{"formula": "orthorhombic B2CoW2", "sg": "Immm, No. 71", "case": "(100)-oriented surface, 7.9 Å thin film", "xc": "RPBE", "computed band gap [eV]": 0.00}
{"formula": "tetragonal NbRu4TaTi2", "sg": "P4/mmm, No. 123", "case": "neutral Ru on the Ti site (site 2 of 2), 32-atom simulation cell", "xc": "DFT-PBEsol", "density of states within about 0.4 eV of the Fermi level [states/eV per atom]": 0.725}